[MACE-MPA-0 (machine-learned potential)] KBa2BiO5 (Immm), (100) surface, 8.6 Å film: surface energy per unit area = 0.5 J/m²